Computed values

At the rev-vdW-DF2 level, an ordered monolayer of the phosphonic acid C6H7O3P (R-PO(OH)2 → RPO3H* + H*, R = phenyl, H* on a surface anion) on (001) face of bare monoclinic HfO₂ (remark: this kind of calculation missed its lab check; at one density or more, includes a rearrangement of the surface; at one density or more, protons moved, so the layer isn't quite the equation's product) shows a packing density with the lowest energy per molecule (out of 2.53 and 3.79) of 2.53 molecules/nm².